Formula, Symmetry, System, Method, Remark, Result
hafnium carbide (HfC), "Fm-3m, no. 225", "iron impurity atoms dissolved, chemical potentials bounded by the elemental phases or spontaneous vacancy formation, competing compounds not considered", RPBE on r2SCAN geometries, the same calculation in r2SCAN missed its lab check, "Hf-rich equilibrium activation enthalpy of diffusion via V_C, with its most stable site as the zero of energy 2.61 eV; equilibrium activation energy for diffusion by the C vacancy mechanism, relative to its most stable site (C-rich limit) 5.97 eV"
tantalum carbide (TaC), "Fm-3m, no. 225", "indium impurity atoms dissolved, chemical potentials bounded by the elemental phases or spontaneous vacancy formation, competing compounds not considered", DFT (r2SCAN), this method missed its lab check, "Ta-rich equilibrium activation enthalpy of diffusion via V_C, with its most stable site as the zero of energy 6.74 eV; equilibrium activation energy for diffusion by the C vacancy mechanism, relative to its most stable site (C-rich limit) 8.63 eV"